r2SCAN+rVV10//rev-vdW-DF2 gives the surface dissociation step Al(CH2CHCH2)Cl* + * → Al(CH2CHCH2)* + Cl* on Al/Rh-terminated RhAl(110) (remark: this method puts whole depositions too far uphill) a ΔE of reaction with adsorbates at infinite separation of 0.43 eV. vdW-DF2 gives EtCOOH adsorbed on W(110), with half a layer of O in threefold hollows (2×1) (molecularly adsorbed at 0.88 per nm²) a shortest interfacial O-W bond, adsorbate O to substrate W of 2.30 angstrom. optB88-vdW//rev-vdW-DF2 predicts that the reaction Ru(Me-amd)2(CO)2(g) + Si2H6(g) → Ru(s) + 2 SiH3N(C(CH3)(NCH3))(CH3)(g) + 2 CO(g) (Me-amd: N,N'-dimethylacetamidinate) (remark: this method missed its lab check, putting depositions too far uphill) has a reaction energy from total electronic energies of 0.81 eV, a Gibbs free energy of reaction at 200 °C and 1 bar partial pressure of each gas of -0.65 eV, a Gibbs free energy of reaction at 300 °C and 1 bar partial pressure of each gas of -0.94 eV and a Gibbs free energy of reaction at 400 °C and 1 bar partial pressure of each gas of -1.22 eV. HSE06 ΔSCF on r2SCAN+rVV10 geometries gives a Ga atom (bonded to 3 F) of gaseous gallium trifluoride (GaF3) (isolated molecule) (remark: its lab check passed, but lacked some of these elements; its calibration, in a metal, may not carry over) an E_B(Ga 2p3/2) (E_vac = 0, calibrated to one experimental line) of 1127.28 eV. HSE06 hybrid DFT gives a Si vacancy near the interface of Si3N4 on Si(001) (1.1 Å into the Si from interface 2, at a site bonded to 2 N + 2 Si) (remark: one site in one model; one charge is only metastable; includes a wider rearrangement of the stack; not converged with the cell's size; this method missed its lab check; includes rebonding) a vertical (Franck–Condon) transition level from charge state +1 to 0, above E_V of Si of 0.40 eV, a relaxation energy after the vertical transition from charge +1 to 0 of 0.95 eV and a ΔQ = (Σ m_i ΔR_i²)^½ between charge states +1 and 0 of 22.0 amu^½ Å. LAK on r2SCAN geometries predicts that an O atom (bonded to 4 In; 3.55 Å from the defect) at interstitial H (charge +1; as a hydroxyl; nearest metals In at 2.6 Å, In at 2.6 Å, In at 2.8 Å, In at 2.9 Å and In at 3.1 Å) in amorphous mixed oxide of indium, gallium and zinc in the atomic proportions 3:1:1 (remark: such values missed their lab check; a learned potential made the glass) has a ¹⁷O quadrupolar coupling constant C_Q of -2.79 MHz. ωB97M-V//PBE0-D3(BJ) gives the gas-phase reaction [VH4]2 → 2 VH4 (remark: not checked against measurements; unsure, as CCSD(T) disagrees; a species has a lower, rearranged form) a reaction enthalpy for dissociation at 298 K of 232.6 kJ/mol, a Gibbs free energy of reaction at 298 K and 1 bar of 187 kJ/mol, a Gibbs free energy of reaction at 500 K and 1 bar of 155 kJ/mol and a Gibbs free energy of reaction at 700 K and 1 bar of 123 kJ/mol. r2SCAN+rVV10 predicts that one Hf atom on free-standing graphene with a four-atom hole (one C and its three neighbours) whose 6 rim atoms each carry one H (where it lands) (remark: this method missed its lab check) has an out-of-plane distance from the centre plane of the sheet of 0.41 angstrom. TASK gives a Si dangling bond (backed by three Si, a centre of the Pb family) near the interface of structural model 2 of the Si(110)/SiO2 interface (in the silicon, 1.2 Å away from interface 1) (remark: one site in one model; one charge is only metastable; the same calculation in HSE06 failed its lab check) an E(+1/0) − E_V, with E_V of Si of -0.16 eV. harmonic transition-state theory on RPBE//rev-vdW-DF2 predicts that the reaction NBN* → BN* + N* on Mo(321) has a log10 of the forward rate constant in s⁻¹ at 200 °C of 3.2, a log10 of the forward rate constant in s⁻¹ at 300 °C of 4.8, a log10 of the forward rate constant in s⁻¹ at 400 °C of 6.0 and a log10 of the reverse rate constant in s⁻¹ at 300 °C, per site at unit coverages of 3.8. HSE06 on r2SCAN geometries predicts that an O atom (neighbours Ga at 1.86 Å (which has 4 O), In at 2.13 Å (5 O), In at 2.21 Å (5 O); 2.43 Å from the defect) at an O vacancy (charge +2; the missing O was bonded to 3 In and 1 Ga; nearest metals In at 2.2 Å, Ga at 2.3 Å, In at 2.3 Å, In at 2.8 Å and Ga at 3.1 Å) in amorphous InGaO_x (In/Ga = 3/1) (remark: such values missed their lab check; a learned potential made the glass; the sign means little, as η is near 1) has a ¹⁷O quadrupolar coupling constant C_Q of 4.73 MHz and a η (EFG) of 0.99. HSE06 on r2SCAN geometries gives B on C's site at the C core of the basal 90° Shockley partial in SiC (P63mc) (4H polytype, Burgers vector 1/3⟨1-100⟩, line along ⟨11-20⟩, glide plane (0001), core structure: glide set, with the single-period reconstruction, one defect per 12.3 Å of line) (remark: the same calculation in r2SCAN missed its lab check in Si) a binding energy to the dislocation (positive = attractive) at a Fermi level 0.51 eV above the VBM of 2.16 eV and a binding energy to the dislocation (positive = attractive) at a Fermi level 2.61 eV above the VBM of 1.09 eV. harmonic transition-state theory on RPBE//rev-vdW-DF2 predicts that CH(a) → C(a) + H(a) over the N/Ti-terminated TiN(100) facet has a log10 of the forward rate constant in s⁻¹ at 200 °C of -1.0, a log10 of the forward rate constant in s⁻¹ at 300 °C of 1.6, a log10 of the forward rate constant in s⁻¹ at 400 °C of 3.4 and a log10 of the reverse rate constant in s⁻¹ at 300 °C, per site at unit coverages of 9.0. r2SCAN meta-GGA predicts that an H atom (of a hydroxyl; nearest O at 1.017 and 1.54 Å; its O has Ga at 1.84 Å (which has 4 O), Ga at 1.99 Å (3 O)) at interstitial H (charge -1; as a hydroxyl; nearest metals Ga at 2.4 Å, Ga at 2.4 Å, Zn at 2.5 Å, In at 3.1 Å and In at 3.2 Å) in a-InGaZnO4 cooled at a rate of 3 × 10¹² K/s (remark: such values missed their lab check, which had only other elements; a learned potential made the glass; metals trap two of the electrons, and in HSE06 such forms are almost never as stable as charge +1; includes a lasting rearrangement of the glass) has a quadrupolar coupling C_Q(²H) of 0.159 MHz and a η (EFG) of 0.09. scalar-relativistic ωB97M-V predicts that a free pair of neutral ruthenium and thallium atoms (collision treated classically, repulsive wall only, lowest state found, as a function of relative translational energy) (remark: not checked against measurements) has a momentum-transfer cross section at 100 eV of 5.60 Å², a momentum-transfer cross section at 300 eV of 3.63 Å², a momentum-transfer cross section at 1000 eV of 2.09 Å² and a momentum-transfer cross section at 3000 eV of 1.18 Å². r2SCAN+rVV10 gives aluminum-doped HfO2, antipolar orthorhombic phase (Pbca), 12.5% of cation sites doped, 3.12% of oxygen sites vacant as compensation (no applied stress, one SQS realization with cell contents Hf28Al4O62) (remark: not checked against measurements; a more distorted form of the stress-free polar phase is lower) a relative energy with respect to the ferroelectric Pca2_1 phase of -3.7 meV per formula unit.